Q: What does r2SCAN-D4/SMD//B3LYP-D4 with 12 explicit outer waters give for the solution-phase ionization [MoOF(OH)3]⁻ + H2O ⇄ [MoOF(OH)4]²⁻ + H⁺ (solvent: water) (remark: the same calculation in ωB97M-V/SMD missed its lab check; the method's mean absolute error on like measurements is 2.6 log units)?
A: The pKa at 25 °C is 6.5.

Q: What does scalar-relativistic Hartree-Fock give for an isolated H⁰–V⁰ atom pair (ΔE = E_pair − ΣE_atom, lowest electronic state identified) (remark: not checked against measurements)?
A: The interaction energy (0.25 Å apart) is 382.7 eV, the interaction energy (0.3 Å apart) is 260.7 eV, the interaction energy (0.35 Å apart) is 181.4 eV, the interaction energy (0.4 Å apart) is 128.5 eV, the interaction energy (0.45 Å apart) is 92.85 eV and the interaction energy (0.5 Å apart) is 68.30 eV.

Q: What does PW6B95-D3(BJ)//ωB97X-D3(BJ) give for the homogeneous gas reaction Zn(CH3)2 + SiF2 → Zn(SiF2CH3)(CH3) (bond insertion)?
A: The reaction enthalpy at 298 K is -166.1 kJ/mol.

Task: estimate the r2SCAN+rVV10 result for polar orthorhombic (Pca21) HfO2 with Ca on 3.12% of the cation sites and compensating vacancies on 1.56% of the O sites ((111) film at +3% biaxial strain, one quasi-random Hf31CaO63 cell).
Answer: volume per cation site 34.37 Å³, mean polar displacement of the anions from their fluorite sites 0.237 Å and mean in-plane stress (positive if tensile) 8.9 GPa

Task: estimate the HSE06-D3(BJ)//r2SCAN+rVV10 result for the reaction Si-H* + HfCl4 → Si-HfCl3* + HCl (ligand exchange on a hydrogen-ended surface) on (2×1)-reconstructed Si0.5Ge0.5(100) surface with each dimer atom capped by a single hydrogen atom (slab model with a 1.22 nm² lateral cell) (remark: not checked against measurements; one random arrangement of the alloy).
Answer: activation barrier (from the adsorbed state) 1.59 eV, transition-state energy (relative to the separated reactants) 0.89 eV, reverse barrier (from the adsorbed products) 0.21 eV and overall barrier (largest rise from any state to a later one, desorption included) 1.79 eV

Task: estimate the r²SCAN result for Mo (Im-3m) (in compression along [110], other stresses relaxed).
Answer: distance between the Mo-Mo neighbours that the load stretches most (at 0% compressive strain) 3.151 Å, distance between the Mo-Mo neighbours that the load stretches most (at 0.8% compressive strain) 3.156 Å, distance between the Mo-Mo neighbours that the load stretches most (at 2% compressive strain) 3.164 Å, distance between the Mo-Mo neighbours that the load stretches most (at 4% compressive strain) 3.181 Å, distance between the Mo-Mo neighbours that the load stretches most (at 6% compressive strain) 3.202 Å and distance between the Mo-Mo neighbours that the load stretches most (at 8% compressive strain) 3.228 Å

Task: estimate the DD-r2SCAN result for the F_O-V_O associate in rutile tin(IV) oxide (global-minimum configuration found for each charge state) (remark: not checked against measurements).
Answer: relaxation volume (charge +1, Fermi level at the valence band top) 2.1 Å³, relaxation volume (charge +1, Fermi level at the conduction band bottom) 10.7 Å³, slope of the formation energy with tensile biaxial strain in the (001) plane (charge +1, Fermi level at the valence band top) -132 meV/% and slope of the formation energy with tensile strain under uniaxial stress along [100] (charge +1, Fermi level at the valence band top) -26 meV/%

Q: What does r2SCAN on r2SCAN+rVV10 geometries give for a Hf atom (in C6H18HfN3; bonded to 3 N, and to 2 O of the surface) of the adsorbed product of the step Hf(NMe2)4 → Hf(NMe2)3* + NMe2* on bare hexagonal La2O3(0001) (coverage 0.83 per nm²) (remark: the product may have lower forms; a little less sure, as it converged slowly)?
A: The Bader charge of Hf (with the core hole, counting its charge) is 2.47 e and the adsorbate's gain of Bader electrons with the core hole (which overstates the charge transfer) is 0.35.

Q: What does r2SCAN molecular dynamics give for one impact of a neutral 4 eV Xe atom on pristine platinum (111) surface (polar angle of incidence 45°, impact parameters of 1.08 Å and 1.87 Å with respect to two first-layer Pt atoms, surface temperature 0 K) (remark: not checked against measurements; one trajectory, not a mean)?
A: The kinetic energy of the reflected Xe is 2.49 eV, the share of its energy that the reflected Xe keeps is 62.2 %, the exit angle of the reflected Xe (from the normal) is 52 degrees and the scattering angle of the reflected Xe (from its incident direction) is 83 degrees.

Task: estimate the vdW-DF2 result for methanol on the bare RuO2(110) surface (intact molecule, surface coverage 0.85 nm^-2) (remark: the same calculation in r2SCAN+rVV10 missed its lab check).
Answer: adsorption energy (negative if bound) -1.36 eV

Q: What does harmonic transition-state theory on rev-vdW-DF2 give for the elementary step (CH3)2NNH2* → CH3N(CH3)NH* + H* on the N-terminated (10-11) surface of ε-phase TaN (remark: this method missed its lab check on barriers)?
A: The log10 of the forward rate constant in s⁻¹ (200 °C) is 9.9, the log10 of the forward rate constant in s⁻¹ (300 °C) is 10.5, the log10 of the forward rate constant in s⁻¹ (400 °C) is 10.8, the log10 of the backward rate constant in s⁻¹ (300 °C, per site at unit coverages) is -2.8 and the log10 of the reaction probability per collision from the gas (300 °C) is 0.0.

Task: estimate the B2GP-PLYP-D3(BJ)//ωB97X-D3(BJ) result for the gas-phase ion-pair formation e⁻ + SiMe2(NH2) → SiMe2⁺ + NH2⁻ + e⁻ (remark: not checked against measurements).
Answer: thermochemical threshold energy at 0 K 10.46 eV

Q: What does r2SCAN ΔSCF on r2SCAN+rVV10 geometries give for a Si atom (in C3H9Si; bonded to 3 C, and to Si of the surface) of reacted SiHMe3 (split into C3H9Si (on Si and Ti) and H (on Si and Ti)) on TiSi2(001) (Strukturbericht C54, clean surface) (adsorbed at an areal density of 0.64/nm²) (remark: its lab check passed, but had no case like this; the thin slab distorts; the surface is metastable, as it has a lower form; other products may be lower)?
A: The core-level Si 2p3/2 binding energy (from the Fermi level, calibrated to one measured line) is 100.17 eV, the core-level Si 2p3/2 binding-energy shift (relative to the substrate's own line) is 1.20 eV, the initial-state part of the Si 2p3/2 shift (relative to the substrate's own line) is 0.31 eV and the final-state (screening) part of the Si 2p3/2 shift (relative to the substrate's own line) is 0.89 eV.

Task: estimate the LDA result for zinc blende Al0.83Sc0.17N doped with 16.7% Y on the cation sites (zero pressure, one Al32Sc8Y8N48 SQS) (remark: not checked against measurements).
Answer: lattice constant a 4.557 Å

Q: What does HSE06 at r2SCAN's lattice give for the C_P-H_i associate in InP (indium monophosphide) (charge 0, C3v symmetry, local vibrational mode: the highest of 4, mainly a stretch of C-H)?
A: The harmonic wavenumber (64-site cell, one k-point) is 2922 cm-1.

Q: What does PBE0-D3(BJ) give for the gas-phase reaction GeFCl3 → GeCl3 + F?
A: The Ge-F distance to the leaving ligand in the reactant is 1.706 Å, the total Wiberg-Mayer bond order to the leaving ligand is 0.66, the relaxed force constant of the bond that breaks is 479 N/m, the Bader charge on the leaving ligand in the reactant is -0.69 e and the electronic dissociation energy to unrelaxed fragments is 491 kJ/mol.